Computed values

monoclinic PbGeI₄ [C2/m], 2D form, 3L by HSE -> calculated bandgap energy 2.8 eV
triclinic CdSb₆S₈I₄ [P1̄], neutral Sb vacancy (VSb) (site 3 of 3), cell size N_atoms = 38 by HSE (remark: doubtful: this method may have relaxed the cell to another structure than the given one) -> calculated width of the largest electronic gap close to EF 1.143 eV, calculated gap between the highest occupied and lowest unoccupied levels 0.000 eV
Cu2C2N2SeS [Cm] by PET-OMAD-S (machine-learned potential) -> G_Hill 15.92 GPa, isotropic Young's modulus in the Voigt–Reuss–Hill (VRH) scheme 43.10 GPa, highest zone-center phonon frequency of the computed cell 2177 cm⁻¹, ΔH_mix relative to CuCNS (P63mc) and CuCNSe (P63mc) 1.230 meV per atom, Voigt-Reuss-Hill Poisson ratio ν_VRH 0.353, polycrystalline P-wave velocity 4.554 km s⁻¹
tetragonal IrPt [P4/nmm] by HSE -> DOS near EF (about ±0.4 eV) 0.827 states/eV per atom
monoclinic CdHg₆SeTeS₅ [Cm] by GGA-PBEsol -> bulk modulus B0 55 GPa
orthorhombic CuAlSTe [I2₁2₁2₁], N-for-S substitution (NS), 1/8 substitution by r²SCAN -> unit-cell edge length a 5.620 Å, b-axis length 5.718 Å, c 11.06 Å, average distance from the impurity site to the 4 nearest atoms 1.878 Å, atomic volume change ΔΩ/Ω0 -1.730 %
rhombohedral Ca₃Cu₄ [R3̄], neutral Ca interstitial (Caᵢ), cell size N_atoms = 28 by HSE03 (remark: doubtful: the cell, or its vacuum, may be too small for this result) -> DOS near EF (about ±0.4 eV) 0.441 states/eV per atom
rhombohedral NaTbS₂(112̄0) [R3̄m], 4.0 Å thick film by HISS -> electron affinity (EA) 2.1 eV
triclinic Rb₄CuSi₂O₇ [P1̄], S-for-O substitution (SO) (site 3 of 4), 1/14 substitution by r²SCAN -> unit-cell edge length a 6.355 Å, b-axis length 7.342 Å, c 7.358 Å, d_avg (doped site to nearest atom) 2.081 Å, atomic volume change ΔΩ/Ω0 5.666 %
trigonal SrBPO₅ [P3₁21], neutral interstitial He atom (Heᵢ), 24-atom simulation cell, with respect to the elemental phases by optB88-vdW (remark: doubtful: it includes the strain energy of another functional's geometry) -> E_f 0.9 eV
La2Pd2Au3 [C2/m], neutral Pd vacancy, 28-atom cell, from the pure elements by vdW-DF2 (remark: doubtful: it includes the strain energy of another functional's geometry) -> E_f 0.3 eV
tetragonal MoGeSi [P4/nmm], neutral Ge antisite on the Si site (GeSi), cell size N_atoms = 24 by r²SCAN -> average outward breathing displacement of the defect's nearest neighbours 0.023 Å, largest atomic shift in the host crystal 0.024 Å